Formula  Functional  Lead of parallel spins over the best other order [meV per magnetic atom]
antiperovskite Mn$_{3}$IrN  DFT-r2SCAN  -235